Computed values

r2SCAN+rVV10 gives YbBi₂ (Cmcm) a density of 11.19 g/cm³, an energy above competing phases of -31 meV/atom, a cohesive energy of 3.10 eV/atom and a states at Fermi level of 0.53 per eV per atom.

HSE06 predicts that LuVO₃ perovskite has a density of 8.32 g/cm³ and an energy above competing phases of -10 meV/atom.

r²SCAN predicts that FeCo₄Al₃ (P4/mmm) has a density of 6.79 g/cm³, an energy above competing phases of 21 meV/atom, a cohesive energy of 4.74 eV/atom and a states at Fermi level of 0.23 per eV per atom.

r2SCAN+D4 predicts that Bi₇AlGe₈Te₂₀ (P3m1) has a density of 6.86 g/cm³ and an energy above competing phases of 54 meV/atom.

r²SCAN predicts that Sc4Rh3Cu (P4/mmm) has a density of 6.87 g/cm³, an energy above competing phases of 5 meV/atom, a cohesive energy of 5.41 eV/atom and a states at Fermi level of 0.39 per eV per atom.

r²SCAN predicts that Li₄NCl (R3̄m) has a density of 1.71 g/cm³, an energy above competing phases of -7 meV/atom and a cohesive energy of 3.07 eV/atom.

PBEsol gives Hf₆C₂N₃ (P3̄1m) a density of 13.48 g/cm³, an energy above competing phases of 88 meV/atom and a states at Fermi level of 0.28 per eV per atom.

r2SCAN+rVV10 gives B4 MgSe a density of 3.30 g/cm³, an energy above competing phases of 14 meV/atom and a cohesive energy of 3.71 eV/atom. In experiments on MgSe (phase not stated), the density is 4.21 g/cm³ and the cohesive energy is 662 kJ/mol, or 3.43 eV per atom (heats of formation).

r²SCAN predicts that GaBF₄ (I4̄2m) has a density of 2.82 g/cm³, an energy above competing phases of 31 meV/atom and a cohesive energy of 4.67 eV/atom.

r²SCAN gives Sr16Y7AlTa8O48 (I4/m) a density of 6.39 g/cm³, an energy above competing phases of 30 meV/atom and a cohesive energy of 6.67 eV/atom.

r²SCAN predicts that LaNi12B6 (Cmc21) has a density of 7.81 g/cm³, an energy above competing phases of -73 meV/atom, a cohesive energy of 5.51 eV/atom and a states at Fermi level of 0.43 per eV per atom.

r²SCAN predicts that RbSr(CO₃)F (P6̄m2) has a density of 3.60 g/cm³, an energy above competing phases of -9 meV/atom and a cohesive energy of 5.40 eV/atom.